Computed values

an amorphous solid of 5.0% Ga, 10.0% Ge, 85.0% Se by atoms by r2SCAN+rVV10 (remark: a learned potential made the glass; this method failed its lab check; its conductivities tend to be low) → AF thermal conductivity at 600 K 0.135 W m-1 K-1